Computed values

r2SCAN with spin-orbit coupling, ΔSCF scaled to measurement gives Sr2La3In2TaO12 in P-1 (ion: Bi3+, site: La2) an energy of Bi³⁺'s A band in absorption of 3.73 eV.